First-principles data

At the rev-vdW-DF2//r²SCAN+rVV10 level, the reaction O-Zr(NMe2)3* + H2O + H2O → O-Zr(NMe2)2(OH)* + HNMe2 + H2O (co-reactant's ligand exchange; following O-H* + Zr(NMe2)4 → O-Zr(NMe2)3* + HNMe2; the grafted Zr is bonded to one O and one OH of the surface) on α-cristobalite SiO2(101) surface with a single-silanol density of 4.9 nm⁻² (1.63 nm² simulation cell) (remark: r2SCAN+rVV10 missed its lab check on barriers; a barrierless path may exist) shows an activation barrier from the adsorbed state of 0.20 eV, a transition-state energy relative to the separated reactants of -0.92 eV, an Eb,rev referenced to the adsorbed products of 0.58 eV and an overall reaction barrier, maximum energy rise from any state to a subsequent state, including product desorption of 0.93 eV.
According to rev-vdW-DF2//r²SCAN+rVV10, the reaction PH3(g) → PH2* + H* (dissociative adsorption) at the two atoms of one dimer (bare Si and bare Si) on clean Si(001)-(2×1) surface, εxx = εyy = +3.0% (2.51 nm² simulation cell) (remark: r2SCAN+rVV10 missed its lab check on barriers) has an activation barrier from the adsorbed state of 0.63 eV, a transition-state energy relative to the separated reactants of -0.51 eV and a reverse activation energy of 1.70 eV.